Simulation summary

* triclinic CdAlGaSe₃Te [No. 1]: PET-OMat-S (machine-learned potential) bulk modulus 30 GPa
* hexagonal scandium monosulphide [No. 187]: DFT (PBEsol) bulk modulus 106 GPa
* BaZnTe2O7 [Ama2], at 7.5 GPa: r2SCAN+D3(BJ)-ATM mean electronic dielectric constant ε_∞ 4.135, polarization-averaged long-wavelength refractive index 2.034
* cubic K₂SBr₆ [No. 225]: PET-MAD-S 1.6 (machine-learned potential) (remark: without LO-TO splitting) highest-frequency Γ mode without LO–TO splitting 317 cm-1
* tetragonal In₂SbSe [No. 123], at the lattice parameters of In₂SbTe: TM DOS near E_F (about ±0.2 eV) 0.360 states/eV per atom, mean Fermi speed 8.982 10⁵ m/s
* tetragonal HfTiN₂S [No. 107], -0.5% biaxial strain parallel to (001): PBEsol+DMFT highest long-lived on-site d-electron moment in the paramagnetic (PM) phase 0.000 Bohr magnetons, largest instantaneous d-electron local moment 1.328 Bohr magnetons
* rhombohedral BaSrTe₂ [No. 160]: DFT (PBEsol) V/N 39 Å³ per atom
* corundum vanadium trioxide, -2% biaxial strain parallel to (101̄0): MACE-MPA-0 (machine-learned potential) strain-induced change in total energy 6.306 meV atom⁻¹, average in-plane stress (tensile positive) -4.779 GPa
* B2 NiMn, +4.5% strain along [001], no Poisson relaxation: DFT (PBEsol) DOS near E_F (about ±0.2 eV) 0.720 states/eV per atom, mean Fermi speed 3.425 10⁵ m/s, spin polarization near the Fermi level -60.32 %, largest single-site spin moment (m_max) 3.518 Bohr magnetons, strain-induced change in total energy 11.80 meV atom⁻¹, longitudinal stress in uniaxial tension (+) or compression (−) 7.022 GPa
* tetragonal RhSn₂ [No. 140]: HSE12s theoretical band-gap energy 0.0 eV [measured: band gap 0 eV (C16, a metal, no gap)]
* tetragonal CaRh₂P₂ [No. 139]: DFT (PBEsol) elastic constant C33 260.3 GPa, elastic constant C44 79.91 GPa, Poisson's ratio (Voigt–Reuss–Hill average) 0.275, longitudinal sound speed in the polycrystalline material 6.212 km s⁻¹, aggregate shear-wave velocity V_S 3.461 km s⁻¹, Debye temperature Θ_D from the average sound velocity 462.2 K
* MgLi2SiTe4 [I-42m], +2% uniaxial strain along [100], other dimensions held: r2SCAN meta-GGA mean NN distance 2.630 Å, minimum distance from Li to its nearest neighbors 2.751 Å, d_max from Li to its first coordination shell 2.755 Å
* rhombohedral In₂PbCl₆ [No. 146]: HSE06 hybrid DFT (remark: doubtful: it includes the strain energy of another functional's geometry) E_f -1.1 eV/atom
* AgMg2AlS4 [I-42m]: DD-r2SCANH theoretical band-gap energy 4.4 eV
* ScInSb2S6 [R3m]: r2SCAN meta-GGA theoretical band-gap energy 0.8 eV
* tetragonal TiPt₄Al₃ [No. 123]: HSE06 hybrid DFT V/N 15 Å³ per atom
* rhombohedral IrCo₃GeSi₃ [No. 146]: PET-OMat-S (machine-learned potential) elastic constant C44 84.57 GPa, Poisson's ratio (Voigt–Reuss–Hill average) 0.317, longitudinal sound speed in the polycrystalline material 5.867 km s⁻¹, aggregate shear-wave velocity V_S 3.037 km s⁻¹, Debye temperature Θ_D from the average sound velocity 442.0 K
* trigonal Mo₆N [No. 162]: r2SCAN-L E_f 0.0 eV/atom
* tetragonal AgHgSbO₄ [No. 82]: HSE06 hybrid DFT (remark: doubtful) theoretical band-gap energy 0.2 eV
* rhombohedral In₃Ga₅P₂As₆ [No. 160]: MACE-MPA-0+D3(BJ) (machine-learned potential) (remark: without LO-TO splitting) highest-frequency Γ mode without LO–TO splitting 354 cm-1
* rhombohedral MgCd₃S₂Se₂ [No. 160], pressure: 6 GPa: vdW-DF3-opt1 V/N 24 Å³ per atom
* rhombohedral Ba₂AuO₂Cl [No. 166]: DFT (PBEsol) calculated density 5.932 g/cm3, mean NN distance 2.391 Å, lattice parameter a 4.272 Å, c-axis lattice parameter 28.65 Å, average distance from the Au site to its 2 nearest neighbors 1.992 Å
* trigonal Ga₂Al₂N₃P [No. 156], at the lattice parameters of In₂Al₂N₃P: HSE06 hybrid DFT (remark: without LO-TO splitting) highest-frequency Γ mode without LO–TO splitting 636 cm-1
* orthorhombic La₂ZrScGe₂ [No. 71], pressure: 4 GPa: r2SCAN meta-GGA lattice parameter a 4.256 Å, cell length b 4.277 Å, c-axis lattice parameter 16.05 Å, calculated density 6.356 g/cm3, mean NN distance 2.965 Å, minimum distance from Ge to its nearest neighbors 2.862 Å
* cubic calcium scandium oxide [No. 227]: r2SCAN meta-GGA lattice parameter a 9.068 Å, calculated density 3.457 g/cm3, mean NN distance 2.142 Å [measured: CaSc2O4 (Pnma): density 3.89 g/cm³]
* Ga4P3Bi [P-43m]: r2SCAN meta-GGA theoretical direct band gap 0.305 eV
* tetragonal CaCo₂Si₂ [No. 139], +2.4% biaxial (001) strain at constant perpendicular cell length: PET-MAD-S 1.6 (machine-learned potential) lowest optical phonon frequency at Γ (imaginary shown as negative) 193.3 cm-1
* ScSbTi4O11 [Cm]: DFT (PBEsol) (remark: doubtful) electron effective mass 1.38 m0
* K3TeH [Pm-3m]: r2SCAN meta-GGA theoretical direct band gap 3.748 eV
* tetragonal Cd₂GeSiN₄ [No. 82]: GAM elastic constant C33 176.0 GPa, elastic constant C44 117.3 GPa, Poisson's ratio (Voigt–Reuss–Hill average) 0.263, longitudinal sound speed in the polycrystalline material 6.395 km s⁻¹, aggregate shear-wave velocity V_S 3.628 km s⁻¹, Debye temperature Θ_D from the average sound velocity 510.9 K
* rhombohedral Y₆BiO₁₂ [No. 148], uniaxially strained by -1.6% along [0001]: r2SCAN meta-GGA (remark: without LO-TO splitting) highest-frequency Γ mode without LO–TO splitting 642 cm-1
* monoclinic InGa₅Te₄ [No. 8]: DFT (PBEsol) E_f -0.2 eV/atom